Crystal  Symmetry  Case  Theory  Remark  Result
IrCo3Al4  P4/mmm  neutral Ir vacancy, 32-atom cell  PBEsol  -  cell spin magnetic moment 0.048 μB; largest on-site spin moment 0.009 μB; spin polarization ratio near the Fermi energy 0.80 %
disodium hexafluorozirconate  P3̄1m, no. 162  neutral Zr interstitial (Zrᵢ), 27-atom simulation cell  r2SCAN+D3(BJ)-ATM  -  cell spin magnetic moment 2 μB; largest on-site spin moment 0.578 μB
TiGeO₄  Pmmm, no. 47  substitutional N on the O site (NO) (next to 1 Ge and 2 Ti), substitution level 1/24  PBEsol  -  cell spin magnetic moment 1 μB; largest on-site spin moment 0.592 μB
hexagonal YGaO3  P63cm  Cd substituting for Ga, 1 in 6  PBEsol  -  cell spin magnetic moment 1 μB; largest on-site spin moment 0.166 μB
RbTe  Pbam, no. 55  substitutional Ca on the Rb site (CaRb), substitution level 1/16  PBEsol  doubtful: the moment doesn't fit the electron count, so bands are partly filled on this k-mesh  cell spin magnetic moment 0.752 μB; largest on-site spin moment 0.107 μB
2H delafossite CuYO₂  -  substitutional W on the Cu site (WCu), substitution level 1/8  r²SCAN  -  cell spin magnetic moment 1 μB
atokite (SnPd₃)  -  substitutional Fe on the Pd site (FePd), substitution level 1/24  r²SCAN  doubtful: the moment doesn't fit the electron count, so bands are partly filled on this k-mesh  cell spin magnetic moment 3.083 μB; largest on-site spin moment 3.268 μB
Ca₅Ge₃O₁₁  P1̄, no. 2  substitutional Ga on the Ge site (GaGe) (site 2 of 3), substitution level 1/6  r2SCAN+D3(BJ)  -  cell spin magnetic moment 1 μB; largest on-site spin moment 0.539 μB
Zr3GeO8  I-42m  Ir substituting for Ge, 1 in 4  PBEsol  -  cell spin magnetic moment 1 μB; largest on-site spin moment 0.492 μB
KTcCl3  Cc  neutral Cl interstitial, 40-atom cell  PBEsol  -  cell spin magnetic moment 1 μB; largest on-site spin moment 0.232 μB
cadmium indate  I4₁/amd, no. 141  substitutional W on the Cd site (WCd), substitution level 1/4  GAM  -  cell spin magnetic moment 0.001 μB
AlCr₃Mn₂Se₈  R3̄m, no. 166  neutral antisite Al on the Cr sublattice (AlCr), 28-atom simulation cell  LDA  -  cell spin magnetic moment 35 μB; largest on-site spin moment 4.587 μB
ZnHg₂Cd₅S₈  Cm, no. 8  neutral Cd vacancy (VCd) (site 3 of 5), 48-atom simulation cell  mBEEF  doubtful: the moment doesn't fit the electron count, so bands are partly filled on this k-mesh  cell spin magnetic moment 1.033 μB; largest on-site spin moment 0.186 μB
MnSr₂S₂F₂  P4̄m2, no. 115  substitutional Fe on the Mn site (FeMn), substitution level 1/4  r2SCAN+rVV10  -  cell spin magnetic moment 1 μB; largest on-site spin moment 4.221 μB
In₇N₂PAs₄  Imm2, no. 44  substitutional Sn on the In site (SnIn) (site 1 of 7), with 7.14% tin  PBEsol  doubtful  cell spin magnetic moment 0.234 μB; largest on-site spin moment 0.023 μB
Fe₂HfGe  Fm3̄m, no. 225  neutral Ge vacancy (VGe), 32-atom simulation cell  r²SCAN  doubtful: the moment doesn't fit the electron count, so bands are partly filled on this k-mesh  cell spin magnetic moment 26.47 μB; largest on-site spin moment 2.570 μB
kesterite-type CZGS  -  substitutional Sc on the Cu site (ScCu) (site 1 of 2), substitution level 1/8  AM05  doubtful  cell spin magnetic moment 0.421 μB; largest on-site spin moment 0.141 μB
CrNaCs₂F₆  Fm3̄m, no. 225  neutral Cs vacancy (VCs), 40-atom simulation cell  TM  -  cell spin magnetic moment 11 μB; largest on-site spin moment 2.562 μB
epsilon-gallium(II) selenide  -  substitutional Ir on the Se site (IrSe) (site 2 of 2), with 25% iridium  rev-vdW-DF2  doubtful: the moment doesn't fit the electron count, so bands are partly filled on this k-mesh  cell spin magnetic moment 0.503 μB; largest on-site spin moment 0.450 μB
indium vanadate-V  -  substitutional Ga on the vanadium site (Ga_V), substitution level 1/4  r2SCAN-L  -  cell spin magnetic moment 2 μB; largest on-site spin moment 0.608 μB
orthorhombic SZO  Pnma, no. 62  substitutional P on the O site (PO) (site 2 of 2), substitution level 1/24  PBEsol  -  cell spin magnetic moment 1 μB; largest on-site spin moment 0.442 μB
PtN2  Pa-3  Ru substituting for Pt, 1 in 8  r²SCAN  doubtful: the moment doesn't fit the electron count, so bands are partly filled on this k-mesh  cell spin magnetic moment 1.611 μB; largest on-site spin moment 0.971 μB
AlIn₃Zn₂O₈  R3̄m, no. 166  neutral Zn vacancy (VZn), 28-atom simulation cell  r2SCAN+D4  -  cell spin magnetic moment 2 μB; largest on-site spin moment 0.570 μB
FeY₆Te₂  P6̄2m, no. 189  substitutional Se on the Te site (SeTe), substitution level 1/6  r²SCAN  doubtful  cell spin magnetic moment 4.29 μB